crystal	symmetry	theory	result	experimental value
CuInHfSe3	Cmcm	r2SCAN+rVV10	mass per unit volume 7.26 g/cc; ΔE vs. competing phases 63 meV/atom; E_coh 4.52 eV per atom	-
Ba9O8	#139	r2SCAN+rVV10	mass per unit volume 5.95 g/cc; ΔE vs. competing phases 33 meV/atom; E_coh 5.15 eV per atom; DOS at E_F 0.20 per eV per atom	-
Ga11Ti2V11O48	#1	DFT (r2SCAN)	mass per unit volume 5.17 g/cc; ΔE vs. competing phases 40 meV/atom	-
ordered W0.5Mo0.5O3	#2	r2SCAN+U	mass per unit volume 5.86 g/cc; ΔE vs. competing phases 6 meV/atom	-
Sr3LaCo2H12	#224	DFT (r2SCAN)	mass per unit volume 4.39 g/cc; ΔE vs. competing phases 10 meV/atom; E_coh 3.17 eV per atom; DOS at E_F 0.19 per eV per atom	-
Cs3GaS3	#12	DFT (r2SCAN)	mass per unit volume 3.77 g/cc; ΔE vs. competing phases -38 meV/atom; E_coh 3.30 eV per atom	-
GdFeNi4	#51	DFT (r2SCAN)	mass per unit volume 9.01 g/cc; ΔE vs. competing phases 10 meV/atom; E_coh 4.81 eV per atom; DOS at E_F 0.59 per eV per atom	-
PbTe	P63/mmc	r2SCAN+rVV10	mass per unit volume 8.07 g/cc; E_coh 3.27 eV per atom	PbTe (Fm-3m): density = 8.16 g/cm³ (given as specific gravity), cohesive energy = 465 kJ/mol, or 2.41 eV per atom (heats of formation)
CdHfN2	#166	DFT (r2SCAN)	mass per unit volume 10.45 g/cc; ΔE vs. competing phases 140 meV/atom; E_coh 5.21 eV per atom	-
Zr2Al4C5	#166	vdW-DF-cx	mass per unit volume 4.41 g/cc; ΔE vs. competing phases 33 meV/atom; DOS at E_F 0.19 per eV per atom	-
CFC-13	#160	r2SCAN+rVV10	mass per unit volume 2.20 g/cc; ΔE vs. competing phases 24 meV/atom; E_coh 3.92 eV per atom	-
Ba3Ga2Ge4	Cmcm	DFT (r2SCAN)	mass per unit volume 5.58 g/cc; ΔE vs. competing phases 12 meV/atom; E_coh 3.66 eV per atom; DOS at E_F 0.35 per eV per atom	-
TlAlO3	#194	DFT (r2SCAN)	mass per unit volume 7.98 g/cc; ΔE vs. competing phases 93 meV/atom; E_coh 4.79 eV per atom	-
LiYTi2O6	#26	DFT (r2SCAN)	mass per unit volume 4.41 g/cc; E_coh 6.59 eV per atom	-
scandium monocarbide	#189	DFT (r2SCAN)	mass per unit volume 3.81 g/cc; ΔE vs. competing phases 11 meV/atom; E_coh 6.41 eV per atom; DOS at E_F 0.24 per eV per atom	ScC (Fm-3m): density = 3.59 g/cm³
BaSnIr2O6	#12	DFT (r2SCAN)	mass per unit volume 7.75 g/cc; ΔE vs. competing phases 133 meV/atom; E_coh 5.18 eV per atom	-
ordered Sn0.5Ge0.5Te	#186	r2SCAN+rVV10	mass per unit volume 6.08 g/cc; ΔE vs. competing phases 47 meV/atom; E_coh 3.26 eV per atom	-
NaInSnP2	#160	r2SCAN+rVV10	mass per unit volume 4.24 g/cc; ΔE vs. competing phases 12 meV/atom; E_coh 3.23 eV per atom	-
CaCuPt2O6	Cmmm	DFT (r2SCAN)	mass per unit volume 8.48 g/cc; ΔE vs. competing phases -5 meV/atom; E_coh 4.69 eV per atom	-
Mg2PbN	#166	DFT (r2SCAN)	mass per unit volume 6.39 g/cc; ΔE vs. competing phases 50 meV/atom; E_coh 3.32 eV per atom; DOS at E_F 0.27 per eV per atom	-
rock-salt yttrium antimonide	-	DFT (r2SCAN)	mass per unit volume 5.84 g/cc; ΔE vs. competing phases -307 meV/atom; E_coh 4.73 eV per atom; DOS at E_F 0.11 per eV per atom	density = 5.97 g/cm³ (cubic), cohesive energy = 911 kJ/mol (heats of formation)
α-manganese telluride	#194	r2SCAN+U	mass per unit volume 5.97 g/cc; ΔE vs. competing phases 49 meV/atom	density = 6 g/cm³ (hexagonal, 298 K)
CsSrH3	#221	r2SCAN+rVV10	mass per unit volume 3.30 g/cc; ΔE vs. competing phases 30 meV/atom; E_coh 2.45 eV per atom	-
AlGeSe3	R-3	rev-vdW-DF2	mass per unit volume 4.78 g/cc; ΔE vs. competing phases 5 meV/atom	-